Ca2SiSe4 (Cmmm); PET-OMat-S (machine-learned potential); V/N: 27.8 Å3/atom